* hexagonal YGa$_2$(0001) on a monoclinic V$_2$O$_5$(001) substrate: r2SCAN+rVV10 (remark: this method failed a lab check: work of separation) W$_{sep}$ 4.77 J/m²
* cubic LaMg(100) on a tetragonal Ni$_3$P(110) substrate: r2SCAN+rVV10 W$_{sep}$ 2.80 J/m², minimum interfacial distance 2.58 Å, contact potential difference Φ(LaMg) − Φ(Ni$_3$P) -2.36 eV
* hexagonal K$_3$As(10$\bar{1}$0) on a tetragonal CuAlS$_2$(101) substrate: r2SCAN+rVV10 W$_{sep}$ 0.644 J/m², minimum interfacial distance 2.18 Å, interface dipole -1.26 eV
* rhombohedral Ga$_2$O$_3$(0001) on a cubic AlSb(111)B substrate: r2SCAN+rVV10 W$_{sep}$ 1.88 J/m², minimum interfacial distance 1.77 Å, interface dipole -0.508 eV
* tetragonal Sn(100) on a tetragonal Ta$_2$Se(001) substrate: r2SCAN+rVV10 W$_{sep}$ 0.522 J/m², minimum interfacial distance 3.31 Å, contact potential difference Φ(Sn) − Φ(Ta$_2$Se) 0.465 eV
* cubic Rb$_2$S(110) on a cubic CoAl$_2$O$_4$(110) substrate, coincidence cell 2: r2SCAN+rVV10 W$_{sep}$ 1.11 J/m², minimum interfacial distance 2.26 Å, interface dipole -2.38 eV
* Fm-3m Au(100) on I41/a BaWO4(001): r2SCAN+rVV10 (remark: this method failed a lab check: work of separation) W$_{sep}$ 0.534 J/m²
* I-42d AgInTe2(110) on P42/mnm SnO2(100): r2SCAN+rVV10 W$_{sep}$ 0.720 J/m², minimum interfacial distance 2.15 Å, interface dipole -1.19 eV